## LaNiO3/t-KNbO3 (P4mm)/LaNiO3 (001) junction with LaO-terminated electrodes at zero bias (short circuit), 17 cation planes thick, ending in NbO2, cubic perovskite LaNiO3 strained to fit the film, started as one domain
r2SCAN+rVV10 results
remark: not checked against measurements
lower principal strain of the electrode to fit the film (positive if tensile): 4.6 %
higher principal strain of the electrode to fit the film (positive if tensile): 4.6 %

## TiB2/o-HfO2/TiB2 stack in short circuit ((001)-oriented Pca2_1 film, Ti-terminated (0001) electrodes), 8 cation planes thick, AlB2-type TiB2 strained to fit the film, abrupt single-domain model, polarization counted from cubic fluorite
r2SCAN+rVV10 results
remark: not checked against measurements
lower principal strain of the electrode to fit the film (positive if tensile): -0.5 %
higher principal strain of the electrode to fit the film (positive if tensile): -0.3 %

## FE Hf0.5Zr0.5O2(111) (Pca2_1) between (111)-oriented platinum plates with no voltage across them, 10 cation planes thick, ordered alloy, fcc Pt strained to fit the film, abrupt single-domain model, polarization counted from cubic fluorite
r2SCAN+rVV10 results
remark: not checked against measurements
lower principal strain of the electrode to fit the film (positive if tensile): -3.1 %
higher principal strain of the electrode to fit the film (positive if tensile): -0.5 %

## a shorted capacitor of polar (Pca21) Hf0.5Zr0.5O2 (111) between Re(0001) electrodes, 6 cation planes thick, ordered alloy, hcp Re strained to fit the film, abrupt single-domain model, polarization counted from cubic fluorite
r2SCAN+rVV10 results
remark: not checked against measurements
lower principal strain of the electrode to fit the film (positive if tensile): -2.1 %
higher principal strain of the electrode to fit the film (positive if tensile): 0.5 %